Computed values

## a-Mo50Nb32Ni18
DFT (r2SCAN) results
remark: a learned potential made the glass; some cells are partly ordered; this method failed its lab check
κ_e + κ_L at 100 K: 2.80 W m⁻¹ K⁻¹
κ_e + κ_L at 150 K: 3.98 W m⁻¹ K⁻¹
κ_e + κ_L at 200 K: 5.08 W m⁻¹ K⁻¹
κ_e + κ_L at 250 K: 6.16 W m⁻¹ K⁻¹
κ_e + κ_L at 400 K: 9.40 W m⁻¹ K⁻¹
κ_e + κ_L at 500 K: 11.6 W m⁻¹ K⁻¹

## a-W61Si39
DFT (r2SCAN) results
remark: a learned potential made the glass; this method failed its lab check
κ_e + κ_L at 100 K: 1.70 W m⁻¹ K⁻¹
κ_e + κ_L at 150 K: 2.40 W m⁻¹ K⁻¹
κ_e + κ_L at 200 K: 3.09 W m⁻¹ K⁻¹
κ_e + κ_L at 250 K: 3.77 W m⁻¹ K⁻¹
κ_e + κ_L at 400 K: 5.82 W m⁻¹ K⁻¹
κ_e + κ_L at 500 K: 7.19 W m⁻¹ K⁻¹